Calculated properties

1. bare silicon (100) with p(2×2) dimer buckling, one impact of a neutral 50 eV Kr atom, perpendicular impact, aimed 1.79 Å laterally from a surface Si atom at the very top and 0.84 Å from a deeper Si atom 1.4 Å beneath the top, 0 K slab: r2SCAN+rVV10 on r2SCAN geometries (remark: not checked against measurements; a longer run might end differently; not converged with the k-mesh; one trajectory, not a mean) residual energy change ΔE (relaxed slab and departed species at rest minus unperturbed slab and free projectile) 9.03 eV